Computed values

low-temperature LaIr2Si2 by r2SCAN -> net magnetic moment μ 0.00 μB/atom